DFT results

Within HSE06 hybrid DFT, a random alloy of Sr0.25Ba0.75Bi2Ta2O9 (I4/mmm) (remark: The cell didn't keep the structure that is given, since the atoms of one kind of site moved 0.51 Å together, so its values are those of a distorted form) is found to have a computed band gap of 3.7 eV. Within r2SCAN meta-GGA, the (010) surface of α-PbO2-type GeO2 (Pbcn) (ending in 2 O over Ge) is found to have a surface energy of 1.6 J/m². Pm_Na in ZnNaP (P4/nmm) (in the growth that favours it most) was studied in r2SCAN with HSE06 band edges (remark: further charges may be stable), where its formation energy with Fermi level in mid gap equals 1.85 eV. Within HSE06 hybrid DFT, the (01-12) Gd₂(C₃H₂O₆)₃·6H₂O surface (R32) (O (out of HO) termination above H (out of HO) and CHO, from the bulk band edges) is found to have an electron affinity of 2.0 eV.